Task: estimate the r²SCAN result for Y3ZrRh4 (P4/mmm).
Answer: C11 181 GPa, C12 96.1 GPa, C13 109 GPa, C33 165 GPa, C44 39.4 GPa and C66 37.9 GPa